Simulation summary

| crystal | space group | method | calculated band-gap energy [eV] |
|---|---|---|---|
| Pb3MgSnTe5 | #160 | BEEF-vdW | 0.7 |